{"compound": "La5In", "space_group": "P-62m, No. 189", "method": "r²SCAN", "Fermi-level density of states [per eV per atom]": 1.50}
{"compound": "Sc3HfNi4", "space_group": "I4/mmm, No. 139", "method": "r²SCAN", "Fermi-level density of states [per eV per atom]": 0.70}